Simulation summary

| Compound | Symmetry | Theory | Result |
|---|---|---|---|
| Al₂NiTi | No. 139 | DFT (PBE) | net magnetic moment μ 0.27 μ_B/atom |
| O₆TeW | No. 123 | DFT (PBEsol) | atomic volume 13.6 Å^3/atom |